Calculated properties

formula, space group, system, functional, remark, total spin moment m_s of the cell [μ_B], maximum spin magnetic moment on a single atom [μ_B]
trigonal Cd5HgS4Se2, P3m1, "Hg-site Ag (AgHg), site fraction 1/4", GGA-PBEsol, "doubtful: the moment doesn't fit the electron count, so bands are partly filled on this k-mesh", 0.550, 0.065
tetragonal TiWNiCu, P4mm, "Ti-site Zr (ZrTi), x_Zr = 25%", vdW-DF-cx, doubtful, 0.001, 0.000
rhombohedral WMoS2Te2, R3m, "S-site Bi (BiS) (next to 3 Mo), site fraction 1/8", mBEEF, "doubtful: the moment doesn't fit the electron count, so bands are partly filled on this k-mesh", 0.778, 0.146
scheelite-type CaMoO4, I41/a, "Lu substituting for Mo, 12.5% Lu", SOGGA11, -, 3, 0.495
Cd6SSe2Te3, P-4m2, "neutral Cd-on-Te antisite (site 1 of 2), 24-atom cell", mBEEF, "doubtful: the moment doesn't fit the electron count, so bands are partly filled on this k-mesh", 1.777, 0.122
CdZn2SSe2, I-4m2, "Bi substituting for Se, 1 in 10", r2SCAN+rVV10, -, 1, 0.234
Sb4SSeTe4, -, "neutral Sb vacancy (site 2 of 4) in a sheet, 20-atom cell", revTPSS, doubtful, 0.000, 0.000
rhombohedral Zn7S4Te3, R3m, "neutral interstitial Cu (Cu_{i}), 42 atoms per supercell", DFT-LDA, doubtful, 0.000, 0.000